PBE+D3 predicts that Heusler Co2TiAl in Fm-3m has a net spin moment of 0.25 Bohr magnetons per atom. Experiment gives Co2TiAl (Fm-3m) a saturation moment per atom of 0.175 μB (L2_1).
optB88-vdW predicts that tungsten tetrachloride (WCl4) in C2/m has a net spin moment of 0.00 Bohr magnetons per atom.